Calculated properties

Formula, Space group, Case, Functional, Remark, Result
tetragonal MgInAlO4, #91, -, r²SCAN, -, u_rms of O along c at 298 K 0.071 angstrom; root-mean-square displacement of oxygen perpendicular to the c axis at 298 K 0.069 angstrom
trigonal MgCdSe2, #156, at 300 K, r²SCAN+rVV10, -, "κ_L,a 8.0 W/(m K); κ_L along b 8.0 W/(m K); lattice thermal conductivity κ_l in the c direction 6.7 W/(m K)"
calcite-type aluminum orthoborate, -, at 300 K, r²SCAN, -, lattice thermal conductivity along the a axis within a single 100 nm grain 30 W/(m K); grain-interior phonon thermal conductivity parallel to b at 100 nm grain size 30 W/(m K); phonon thermal conductivity in the c direction inside one 100 nm grain 27 W/(m K)
triclinic CsSnSe2S, #2, -, r²SCAN+rVV10, -, upper limit of the phonon spectrum 352 cm^-1; DOS-weighted average phonon frequency ω_av 135 cm^-1; Debye temperature θ_D from the average phonon frequency 258 K; widest phononic band gap 47 cm^-1; zero-point vibrational energy (ZPVE) 25.0 meV per atom; specific heat capacity at constant volume c_V (T = 298 K) 0.269 kJ/(kg K)
orthorhombic In2AlN3, #36, -, r²SCAN, signs depend on the cell's orientation, piezoelectric strain coefficient d15 5.9 pC/N; piezoelectric strain coefficient d24 5.5 pC/N; piezoelectric strain coefficient d31 3.2 pC/N; piezoelectric strain coefficient d32 3.4 pC/N; piezoelectric strain coefficient d33 -7.4 pC/N
rhombohedral Ba3W2O9, #166, n-type conduction, HSE06 + spin-orbit coupling, -, thermopower at room temperature for a doping level of 1e+18 cm⁻³ -510 uV/K; thermopower at room temperature for a doping level of 1e+19 cm⁻³ -315 uV/K; thermopower at room temperature for a doping level of 1e+20 cm⁻³ -142 uV/K; thermopower at room temperature for a doping level of 1e+21 cm⁻³ -36 uV/K
rhombohedral CeCr(BO3)2, #148, -, r²SCAN+U, -, F_vib(50 K) 97 meV per atom; F_vib(100 K) 96 meV per atom; F_vib(200 K) 89 meV per atom; F_vib(298 K) 75 meV per atom; F_vib(600 K) 4 meV per atom; F_vib(1000 K) -140 meV per atom
orthorhombic MgZn2S3, #36, at 300 K, r²SCAN, -, cubic-to-harmonic force ratio in percent at classical thermal displacements 21; percentage contribution of four-phonon processes to the scattering of heat-carrying phonons 10; percentage of lattice thermal conductivity from wave-like tunnelling 1
chalcopyrite AgAlS2, I-42d, electrons, PBEsol on HSE06 bands, -, energy of the highest-frequency phonon mode 61 meV
Cr4SnS8, F-43m, at 300 K, r²SCAN, -, median mean free path of heat carriers 140 nm; median group velocity of heat-carrying phonons 2.8 km s⁻¹; median heat-carrier lifetime 47 ps
tetragonal Zn3BeS4, #121, -, r²SCAN, -, maximum polar-mode LO frequency ω_LO 551 cm^-1
PtS2, R-3m, holes, HSE06 + spin-orbit coupling, -, maximum power factor divided by relaxation time at room temperature 24 ×10¹⁰ W/(m K² s); maximum power factor divided by relaxation time at 600 K 50 ×10¹⁰ W/(m K² s); maximum power factor divided by relaxation time at 900 K 72 ×10¹⁰ W/(m K² s)